Calculated properties

r2SCAN and PBEsol+U run on Ba2YbSbO6 in Fm-3m, No. 225 finished: high-frequency relative permittivity = 4.43, ε_0 − ε_∞ = 16.5, refractive index (RI) = 2.11, double refraction = 0.000, sub-bandgap reflectance = 0.127, electronic polarisability = 18.7 Å³ per formula unit
r2SCAN+rVV10 and HSE06 run on Pb2Cu(OH)4Cl2 in P4mm, No. 99 finished: high-frequency relative permittivity = 3.63, ε_0 − ε_∞ = 9.67, refractive index (RI) = 1.91, double refraction = 0.116, sub-bandgap reflectance = 0.097, electronic polarisability = 20.7 Å³ per formula unit; vs measured: refractive index = 1.98 (diaboleite, single crystal)
DFT-r2SCAN run on MoN2 in P-6m2 finished: high-frequency relative permittivity = 14.9, ε_0 − ε_∞ = 0.02, refractive index (RI) = 3.86, double refraction = 0.376, sub-bandgap reflectance = 0.346, electronic polarisability = 5.56 Å³ per formula unit
DFT-HSE06 run on Ba2WF8 in C2/m, No. 12 finished: high-frequency relative permittivity = 2.18, refractive index (RI) = 1.48, double refraction = 0.050, sub-bandgap reflectance = 0.037, electronic polarisability = 13.6 Å³ per formula unit
r2SCAN and r2SCAN+rVV10 run on β′-diarsenic tritelluride (remark: has imaginary modes) finished: high-frequency relative permittivity = 42.4, refractive index (RI) = 6.51, double refraction = 2.012, sub-bandgap reflectance = 0.538, electronic polarisability = 31.8 Å³ per formula unit, maximum polar LO phonon wavenumber = 192 cm-1; vs measured: As2Te3 (phase not stated): refractive index = 3.8 (film, wavelength 1-8 um)
DFT-HSE06 run on YH3 (yttrium(III) hydride) in P6_3cm, No. 185 finished: high-frequency relative permittivity = 6.46, refractive index (RI) = 2.54, double refraction = 0.064, sub-bandgap reflectance = 0.189, electronic polarisability = 5.89 Å³ per formula unit
DFT-HSE06 run on SrNiF4 in P2_1/c, No. 14 finished: high-frequency relative permittivity = 2.26, refractive index (RI) = 1.50, double refraction = 0.029, sub-bandgap reflectance = 0.040, electronic polarisability = 5.76 Å³ per formula unit
DFT-r2SCAN run on half-Heusler HfPdSn finished: high-frequency relative permittivity = 17.3, ε_0 − ε_∞ = 4.05, refractive index (RI) = 4.16, double refraction = 0.000, sub-bandgap reflectance = 0.375, electronic polarisability = 12.7 Å³ per formula unit
DFT-HSE06 run on CaFe2O4-type CaCo2O4 finished: high-frequency relative permittivity = 5.62, refractive index (RI) = 2.37, double refraction = 0.166, sub-bandgap reflectance = 0.165, electronic polarisability = 9.46 Å³ per formula unit
r2SCAN+rVV10 and HSE06 run on Rb3FeS3 in P2_1/c, No. 14 finished: high-frequency relative permittivity = 3.69, ε_0 − ε_∞ = 5.53, refractive index (RI) = 1.92, double refraction = 0.121, sub-bandgap reflectance = 0.100, electronic polarisability = 23.4 Å³ per formula unit
DFT-HSE06 run on SrCa2F6 in I4/mmm, No. 139 finished: high-frequency relative permittivity = 2.11, refractive index (RI) = 1.45, double refraction = 0.002, sub-bandgap reflectance = 0.034, electronic polarisability = 8.33 Å³ per formula unit
r2SCAN+U and HSE06 run on BaVF6 in P-1, No. 2 finished: high-frequency relative permittivity = 2.51, ε_0 − ε_∞ = 7.37, refractive index (RI) = 1.58, double refraction = 0.044, sub-bandgap reflectance = 0.051, electronic polarisability = 8.87 Å³ per formula unit
DFT-HSE06 run on Cu2ZnSiTe2Se2 in C2 finished: high-frequency relative permittivity = 8.33, refractive index (RI) = 2.89, double refraction = 0.105, sub-bandgap reflectance = 0.236, electronic polarisability = 32.2 Å³ per formula unit
r2SCAN and r2SCAN+rVV10 run on CuCdAlTe3 in Cm, No. 8 finished: high-frequency relative permittivity = 8.42, ε_0 − ε_∞ = 2.19, refractive index (RI) = 2.90, double refraction = 0.075, sub-bandgap reflectance = 0.238, electronic polarisability = 29.9 Å³ per formula unit
DFT-HSE06 run on CaMn2P2 in I4/mmm finished: high-frequency relative permittivity = 11.5, refractive index (RI) = 3.40, double refraction = 0.093, sub-bandgap reflectance = 0.297, electronic polarisability = 17.0 Å³ per formula unit
DFT-r2SCAN run on NH6AsO4 in I-42d (remark: has imaginary modes) finished: high-frequency relative permittivity = 2.47, refractive index (RI) = 1.57, double refraction = 0.088, sub-bandgap reflectance = 0.049, electronic polarisability = 8.79 Å³ per formula unit, maximum polar LO phonon wavenumber = 3332 cm-1; vs measured: refractive index = 1.58 (single crystal, at 550 nm, in the basal plane)
r2SCAN+U and PBEsol+U run on Sr3TiVO7 in I4mm, No. 107 finished: high-frequency relative permittivity = 5.63, ε_0 − ε_∞ = 65.3, refractive index (RI) = 2.37, double refraction = 0.046, sub-bandgap reflectance = 0.166, electronic polarisability = 22.2 Å³ per formula unit
DFT-HSE06 run on ZnIn2O4 (zinc indate) in Pnma, No. 62 finished: high-frequency relative permittivity = 4.01, refractive index (RI) = 2.00, double refraction = 0.029, sub-bandgap reflectance = 0.112, electronic polarisability = 10.8 Å³ per formula unit
r2SCAN+U and HSE06 run on Ba4MnSn3O12 in Im-3m, No. 229 finished: high-frequency relative permittivity = 4.80, ε_0 − ε_∞ = 18.4, refractive index (RI) = 2.19, double refraction = 0.000, sub-bandgap reflectance = 0.139, electronic polarisability = 36.2 Å³ per formula unit
r2SCAN and HSE06 run on Gd3CuGeS7 in P6_3, No. 173 finished: high-frequency relative permittivity = 6.70, ε_0 − ε_∞ = 8.73, refractive index (RI) = 2.59, double refraction = 0.037, sub-bandgap reflectance = 0.196, electronic polarisability = 39.1 Å³ per formula unit
r2SCAN and HSE06 run on monoclinic Ba2CuSi2O7 (remark: has imaginary modes) finished: high-frequency relative permittivity = 2.98, ε_0 − ε_∞ = 6.96, refractive index (RI) = 1.73, double refraction = 0.051, sub-bandgap reflectance = 0.071, electronic polarisability = 17.1 Å³ per formula unit
DFT-HSE06 run on VBO4 in I-4 finished: high-frequency relative permittivity = 3.23, refractive index (RI) = 1.80, double refraction = 0.016, sub-bandgap reflectance = 0.081, electronic polarisability = 8.55 Å³ per formula unit
DFT-r2SCAN run on BiAlO4 in Cmmm, No. 65 finished: high-frequency relative permittivity = 5.44, ε_0 − ε_∞ = 8.75, refractive index (RI) = 2.33, double refraction = 0.449, sub-bandgap reflectance = 0.160, electronic polarisability = 9.54 Å³ per formula unit
DFT-r2SCAN run on calcite-type zinc(II) carbonate finished: high-frequency relative permittivity = 3.24, ε_0 − ε_∞ = 6.44, refractive index (RI) = 1.80, double refraction = 0.225, sub-bandgap reflectance = 0.081, electronic polarisability = 4.76 Å³ per formula unit; vs measured: refractive index = 1.7, size of the birefringence = 0.228 (smithsonite, at 589 nm)
DFT-HSE06 run on K4Re2OCl10 in I4/mmm, No. 139 finished: high-frequency relative permittivity = 3.18, refractive index (RI) = 1.78, double refraction = 0.182, sub-bandgap reflectance = 0.079, electronic polarisability = 42.8 Å³ per formula unit
DFT-r2SCAN run on BaAl2O4 (barium aluminum oxide) in P6_322, No. 182 finished: high-frequency relative permittivity = 2.86, ε_0 − ε_∞ = 9.74, refractive index (RI) = 1.69, double refraction = 0.010, sub-bandgap reflectance = 0.066, electronic polarisability = 9.52 Å³ per formula unit; vs measured: BaAl2O4 (P63): refractive index = 1.683 (at 589 nm)
r2SCAN and r2SCAN+rVV10 run on Ag2HgSiTe3Se in Cm finished: high-frequency relative permittivity = 10.4, ε_0 − ε_∞ = 3.99, refractive index (RI) = 3.23, double refraction = 0.547, sub-bandgap reflectance = 0.278, electronic polarisability = 42.4 Å³ per formula unit
DFT-r2SCAN run on CaAg2F8 in I422, No. 97 finished: high-frequency relative permittivity = 2.74, ε_0 − ε_∞ = 2.46, refractive index (RI) = 1.66, double refraction = 0.084, sub-bandgap reflectance = 0.061, electronic polarisability = 14.0 Å³ per formula unit
DFT-r2SCAN run on Sr4LaO(BO3)3 in Cm finished: high-frequency relative permittivity = 3.00, ε_0 − ε_∞ = 7.44, refractive index (RI) = 1.73, double refraction = 0.029, sub-bandgap reflectance = 0.072, electronic polarisability = 25.0 Å³ per formula unit
r2SCAN+U and HSE06 run on Bi12FeO20 in I222, No. 23 finished: high-frequency relative permittivity = 5.64, ε_0 − ε_∞ = 44.0, refractive index (RI) = 2.37, double refraction = 0.045, sub-bandgap reflectance = 0.166, electronic polarisability = 77.0 Å³ per formula unit
r2SCAN and r2SCAN+rVV10 run on BaYAgTe3 in P21/m finished: high-frequency relative permittivity = 7.47, ε_0 − ε_∞ = 6.53, refractive index (RI) = 2.73, double refraction = 0.205, sub-bandgap reflectance = 0.215, electronic polarisability = 32.5 Å³ per formula unit
DFT-HSE06 run on BaSrZnS3 in Pnma, No. 62 finished: high-frequency relative permittivity = 4.80, refractive index (RI) = 2.19, double refraction = 0.012, sub-bandgap reflectance = 0.139, electronic polarisability = 19.9 Å³ per formula unit